Calculated properties

With HISS, we obtain for interstitial C near the interface of SiO2 on the polar faces of 4H-SiC (model 3) (4.9 Å into the amorphous SiO2 from interface 1, the Si face, (0001), of 4H-SiC against SiO2, bonded to 1 O + 1 Si at charge +2, bonded to 1 O + 2 Si at charge -1) (remark: one site in one model; includes a wider rearrangement of the stack; the defect moves or rebonds away from this site; not converged with the cell's size; its depth differs with its charge; the same calculation in HSE06 missed its lab check) a transition level above valence band of 4H-SiC (+2/0) of 0.59 eV.